compound	symmetry	system	functional	remark	result	experiment
CuMg2GaSe4	I-42m	-	DFT-r2SCAN	-	volume 24 Å³ per atom	-
Al17O21N3	P1	-	DFT-HSE06	-	energy of formation -2.9 eV per atom	-
Ba2GdCu3O6	P4/mmm	-	Boltzmann equation in r2SCAN+U	-	share of the lattice thermal conductivity that is tunnelling between modes at 300 K by the Boltzmann equation in r2SCAN+U 7.00 %; mean width of the phonons, as a share of their frequency, at 300 K by the Boltzmann equation in r2SCAN+U 3.20 %	-
Y2CoRu3Si4	P-4m2	-	DFT-r2SCAN	-	density 6.74 g/cm³; energy above competing phases 14 meV/atom; cohesive energy 5.95 eV/atom; states at Fermi level 0.44 per eV per atom	-
HgIn2Te2	P21/m	-	Meep, on r2SCAN+rVV10	-	wire-grid extinction ratio at 193 nm 10.0 dB; wire-grid transmittance at 193 nm 24 %	-
Cu3AsSe2S2	Pmn21	-	DFT-HSE06	-	theoretical least direct gap 0.60 eV	-
Sc2TiIr5B2	P4/mbm	-	r2SCAN+rVV10	-	shear modulus 139 GPa; Young's modulus 354 GPa	-
ordered Ga0.2Al0.8Sb	Imm2	-	HSEsol	-	theoretical band gap 1.6 eV	Ga0.2Al0.8Sb (alloy, F-43m): band gap 1.49 eV (300 K, cast ingot, p-type 8.6e17 to 2.8e18 cm-3, optical)
ErMn3Fe3Sn6	P6mm	-	DFT-r2SCAN	4f moments left out	largest atomic moment 3.54 μB; magnetisation 0.00 T; size of the spin polarisation at Fermi level 0.00 %; lead of parallel spins over the best other order -23 meV per magnetic atom	-
ordered Mg0.5Cd0.5Te	I-42d	-	r2SCAN+rVV10	-	energy of formation -0.8 eV per atom	-
K2TlGdI6	R3	-	r2SCAN+rVV10	the magnetic order is undecided	largest atomic moment 7.00 μB; magnetisation 0.18 T; lead of parallel spins over the best other order 0.0 meV per magnetic atom	-
ordered Ba1.5Ca0.5Si	P21/m	-	optB86b-vdW	-	volume 34 Å³ per atom	-
ordered TbSe0.5S0.5	I41/amd	-	DFT-r2SCAN	-	logarithmic mean energy of the phonons that couple in r2SCAN 9.3 meV; London penetration depth without defects in r2SCAN 45 nm; coherence length without defects in r2SCAN 129 nm; spread of the superconducting gap over the Fermi surface in r2SCAN 53 %; product of λ and the phonons' mean square energy in r2SCAN 151 meV²	-
SrSn3S4	R-3m	-	r2SCAN+rVV10	-	net moment 0.0 μB per atom	-
Ho2Ta2C3	C2/m	(001) surface	DFT-r2SCAN	-	surface energy 1.9 J/m²	-
Sr2CaLa2Zr3O12	P1	-	DFT-r2SCAN	-	volume 14 Å³ per atom	-
Ag2HgGeSeS3	Pc	-	an optimally tuned hybrid with spin-orbit coupling	-	theoretical band gap 1.6 eV	-
Bi2MgTiO6	R3	-	r2SCANh	-	volume 13 Å³ per atom	-
Sb2Te2S	R-3m	-	strained cells' levels (r2SCAN, without spin-orbit coupling)	-	electrons' deformation potential 5.2 eV	-
Fe7Ni	Im-3m	-	r2SCAN, with independent particles	-	film's extinction coefficient k at 193 nm 1.65; film's refractive index n at 193 nm 0.91; thickness for an optical density of 3 at 193 nm 69 nm	-
MgCr2Nb2S8	Imm2	-	DFT-r2SCAN	-	density 3.71 g/cm³; energy above competing phases 55 meV/atom; cohesive energy 4.64 eV/atom	-
NdNi2Si2	I4/mmm	-	r2SCAN+rVV10	-	ratio of the second-greatest to the greatest of the three principal plasma energies 0.79; share of sunlight that a flat surface absorbs 44 %; transmittance of daylight through a film 10 nm thick 46 %; plasmonic quality −ε1/ε2 at 633 nm 0.07; reflectance at 633 nm 45 %; contrast of the reflectance between polarisations at 633 nm 5 points	-
CsMg4P3	P4/mmm	-	DFT-r2SCAN	-	lattice thermal conductivity along a at 300 K by the Boltzmann equation in r2SCAN 4.71 W/(m K); lattice thermal conductivity along b at 300 K by the Boltzmann equation in r2SCAN 4.71 W/(m K); lattice thermal conductivity along c at 300 K by the Boltzmann equation in r2SCAN 1.13 W/(m K); free path beyond which half of the heat is carried at 300 K by the Boltzmann equation in r2SCAN 12.0 nm; mean lattice thermal conductivity with one isotope of each element at 300 K by the Boltzmann equation in r2SCAN 3.59 W/(m K); share of the heat-carrying phonons' scattering that is by four-phonon collisions at 300 K by the Boltzmann equation in r2SCAN 16.6 %	-
CuNi3O4	Cmmm	-	r2SCAN+U	the magnetic order is undecided	largest atomic moment 1.66 μB; magnetisation 0.00 T	-
CaAsP2	P-1	(010) surface plane	DFT-r2SCAN	-	ionization potential 3.8 eV	-
SrPd8Cu4	I4/mmm	-	Meep, on r2SCAN	-	wire-grid extinction ratio at 365 nm 27.2 dB; wire-grid transmittance at 365 nm 66 %	-
weberite-type Ca2Sb2O7	-	-	Boltzmann equation in the hybrid HSE06	-	share of the lattice thermal conductivity that is tunnelling between modes at 300 K by the Boltzmann equation in HSE06 23.92 %; ratio of the best direction's lattice thermal conductivity to the worst's at 300 K by the Boltzmann equation in HSE06 1.36; lattice thermal conductivity in its worst direction at 300 K by the Boltzmann equation in HSE06 2.41 W/(m K); mean width of the phonons, as a share of their frequency, in HSE06 at 300 K 4.8 %; mean lattice thermal conductivity in HSE06 at 300 K 2.81 W/(m K)	-
Ga4GeSb2Se	I-42m	(101) surface plane	DFT-r2SCAN	-	surface energy 0.6 J/m²	-
Rb2Tl2V2O7	P-3m1	temperature: 300	Boltzmann equation in PBEsol	-	mean width of the phonons, as a share of their frequency, at 300 K by the Boltzmann equation in PBEsol 12.85 %	-
scheelite-type KTcO4	I41/a	-	Boltzmann equation in r2SCAN	-	share of the lattice thermal conductivity that is tunnelling between modes at 300 K by the Boltzmann equation in r2SCAN 24.83 %; ratio of the best direction's lattice thermal conductivity to the worst's at 300 K by the Boltzmann equation in r2SCAN 1.02; lattice thermal conductivity in r2SCAN at 300 K in the worst direction 0.89 W/(m K); mean width of the phonons, as a share of their frequency, at 300 K by the Boltzmann equation in r2SCAN 6.23 %; mean lattice thermal conductivity at 300 K by the Boltzmann equation in r2SCAN 0.90 W/(m K)	-
LiBeAs	P4/nmm	-	r2SCANh	-	net moment 0.0 μB per atom	-
RbCd(SCN)3	P21/c	-	DFT-HSE06	-	net moment 0.0 μB per atom	-